| crystal | case | functional | remark | core-level Ga 2p3/2 binding-energy shift (relative to the substrate's own line) [eV] |
|---|---|---|---|---|
| amorphous InGaZnO<sub>4</sub> surface at a coverage of 6.9 OH per nm² | surface Ga atom (bonded to 5 O; 4.4 Å below the adsorbate-free surface's top heavy atom) beside intact adsorbed MgCp2, adsorbate coverage of 0.86 per nm² | HSE06 ΔSCF on r2SCAN+rVV10 geometries | its lab check passed, but had no case like this; one small patch, and a learned potential made the glass; the surface is metastable, as it has a lower form; partly dissociated, with a bond stretched by over 18%; a bond of the surface opens | 0.27 |